First-principles data

* CH3O* on Rh(111) at an acac precoverage of 1.3 nm⁻², 1.57 nm² cell, acac: acetylacetonate: rev-vdW-DF2 (remark: this method missed its lab check on clean surfaces) formation energy (against CH4(g), H2O(g) and H2(g)) 0.82 eV